First-principles data

| Compound | Case | Method | Remark | Zinc 2p3/2 core-electron binding energy shift (ΔCEBE) from the same level in the substrate [eV] |
|---|---|---|---|---|
| hydroxylated wurtzite ZnO(0001) (5.6 bridging OH/nm²) | surface Zn atom (bonded to 3 O, and to O of the adsorbate; 1.4 Å below the adsorbate-free surface's top heavy atom; one of 2 alike) beside intact adsorbed Mo(CO)6, coverage = 0.92/nm2 | PBEsol ΔSCF on r²SCAN+rVV10 geometries | its lab check passed, but had no case like this; the slab has an unscreened polarization field; the slab's own field lowers the top's lines by roughly 0.2 eV against the substrate's; a bond of the surface opens | 0.19 |